We ran r2SCAN meta-GGA on CaPdGa₂Sn in I4mm and found that its wavenumber of the lowest-lying optical phonon at the Brillouin zone centre (negative if imaginary) is 72.38 cm-1.